At the r2SCAN with HSE06's shift level, a-ZrO2–SiO2–Ta2O5–HfO2 (61.5 mol% ZrO2, 29.2 mol% SiO2, 4.2 mol% Ta2O5, 5.2 mol% HfO2) (remark: a learned potential made the glass) shows a theoretical optical band gap (Tauc) of 5.21 eV and a real part of the refractive index at 633 nm of 1.988.

According to r²SCAN, amorphous Hf59Si30Zr11 oxide (remark: a learned potential made the glass) has a total dielectric constant (electronic + ionic) of 12.5.

According to r²SCAN, a-Ge19Si11As29Se41 (at.%) (remark: a learned potential made the glass) has a total dielectric constant (electronic + ionic) of 11.5.

At the r²SCAN level, a-TiO2–Nb2O5–Ta2O5 (66.7 mol% TiO2, 24.7 mol% Nb2O5, 8.7 mol% Ta2O5) (remark: a learned potential made the glass) shows a total dielectric constant (electronic + ionic) of 24.3.